Within PBEsol+D3(BJ)+SOC, HfTeF2 (space group R3m) is found to have a hole effective mass (harmonic mean over directions) of 0.236 m_e.

NaRhSSe (space group R3m) was studied in DFT (r2SCAN), where its hole effective mass (harmonic mean over directions) equals 1.578 m_e.

CsRbIn2O2 (space group Cm) was studied in DFT-PBEsol, where its hole effective mass (harmonic mean over directions) equals 1.041 m_e, its GH equals 13.84 GPa, its Young's modulus E in the Hill approximation equals 34.71 GPa, its Poisson's ratio νH in the Hill approximation equals 0.254 and its isotropic aggregate VP equals 2.848 km s⁻¹.

Within rVV10, HfPt2Se5Te (space group Cm) (remark: doubtful: the gap is so narrow that the bands may be inverted) is found to have a hole effective mass (harmonic mean over directions) of 0.549 m_e.

Within TASK, LiClF2 (space group R-3m) (remark: doubtful) is found to have a hole effective mass (harmonic mean over directions) of 1.496 m_e.

Within SCAN+rVV10, ScBiSb2Te6 (space group R3m) is found to have a hole effective mass (harmonic mean over directions) of 0.189 m_e.

Within r²SCAN+SOC, YTlGeCl6 (space group P312) is found to have a hole effective mass (harmonic mean over directions) of 1.963 m_e.

LiCd2GaSe4 (space group I-4) was studied in DFT (r2SCAN), where its hole effective mass (harmonic mean over directions) equals 0.394 m_e.

Li2GaAlO4 (space group I-4) was studied in mBEEF (remark: doubtful), where its hole effective mass (harmonic mean over directions) equals 3.570 m_e.

GaAlAsSb (space group Pmc2_1) was studied in TASK, where its hole effective mass (harmonic mean over directions) equals 0.224 m_e.

MgSnF6 (space group Fm-3m) was studied in TM (remark: doubtful), where its hole effective mass (harmonic mean over directions) equals 2.783 m_e.

HgZn4Se3Te2 (space group Imm2) was studied in DFT (LDA), where its hole effective mass (harmonic mean over directions) equals 0.119 m_e.